Compound	Case	Functional	Remark	E_ads of the molecule (negative = bound) [eV]
methylated amorphous SiO2 (a model of SiOCH), with 2.8 Si-CH3 and 1.4 OH per nm², carrying the product of O-H* + Ru(tmm)(CO)3 → O-Ru(CO)3(tmm·H)*	H2 adsorbed, surface cell area 1.45 nm²	rev-vdW-DF2//r2SCAN+rVV10	not checked against measurements; one patch of a glass that a learned potential made; the precursor's own reaction is doubtful; the slab may have a lower form	-0.07
bare Ru(0001) surface	HfI4 adsorbed on a full inhibitor layer of butanethiol (bound by BuSH → C4H9S* + ½ H2; 5.7 per nm²), surface cell area 1.57 nm²	r2SCAN+rVV10	not checked against measurements	-0.46
amorphous Si3N4 with surface densities of 4.3 NH2 and 4.3 NH per nm²	butyl(dimethylamino)dimethylsilane adsorbed, surface cell area 2.33 nm²	ωB97M-V//r2SCAN+rVV10	not checked against measurements; one patch of a glass that a learned potential made; the slab has a lower form	-0.97
bare W(110)	MoOF4 adsorbed on a full inhibitor layer of acetylacetone (enol) (bound by Hacac → C5H7O2* + ½ H2; 2.7 per nm²), 1.48 nm² cell	r2SCAN+rVV10	not checked against measurements; the adsorbed precursor is ionized, so this holds only at about one per cell	-1.15